{"compound": "Mg6HgSe3Te4", "space_group": "R3m", "method": "HSE06", "ΔHf [eV/atom]": -1.05}
{"compound": "Cd3SeTe2", "space_group": "P63mc", "method": "r2SCAN+D4", "ΔHf [eV/atom]": -0.58}
{"compound": "Ni6CoSb", "space_group": "P-6m2", "method": "LDA", "ΔHf [eV/atom]": -0.04}
{"compound": "HfTi3C2N2", "space_group": "Pmmm", "method": "PBEsol", "ΔHf [eV/atom]": -1.43}
{"compound": "Mg2Ge4Te2SSe3", "space_group": "Cm", "method": "r2SCAN", "ΔHf [eV/atom]": -0.48}
{"compound": "CsRbGeBr3Cl", "space_group": "I4mm", "method": "r2SCAN", "ΔHf [eV/atom]": -1.57}
{"compound": "SrMgCu2Zn2", "space_group": "P-3m1", "method": "r2SCAN+SOC", "ΔHf [eV/atom]": -0.17}
{"compound": "Ti4NbC4", "space_group": "I4/m", "method": "OFR2", "ΔHf [eV/atom]": -0.93}
{"compound": "ZnAg2SiS4", "space_group": "Pmn21", "method": "r2SCAN+D3(BJ)", "ΔHf [eV/atom]": -0.65}
{"compound": "ScCuIn", "space_group": "P63/mmc", "method": "PBEsol", "ΔHf [eV/atom]": -0.36}
{"compound": "Ni6Ga4AlTl", "space_group": "I4/mmm", "method": "rMS-RPBEl", "remark": "doubtful: it includes the strain energy of another functional's geometry", "ΔHf [eV/atom]": -0.30}
{"compound": "BaO", "space_group": "P63mc", "method": "r2SCAN", "ΔHf [eV/atom]": -2.66, "measured": "BaO (Fm-3m): formation enthalpy = -548 kJ/mol (298.15 K)"}
{"compound": "CsAgSiF6", "space_group": "P312", "method": "PBEsol", "ΔHf [eV/atom]": -2.69}
{"compound": "Be5Se2Te3", "space_group": "I-4m2", "method": "r2SCAN", "ΔHf [eV/atom]": -0.62}
{"compound": "Ti4GaIn", "space_group": "P-6m2", "method": "HSE06", "ΔHf [eV/atom]": -0.27}
{"compound": "Cd2AsAt", "space_group": "I-42d", "method": "r2SCAN-L", "ΔHf [eV/atom]": -0.40}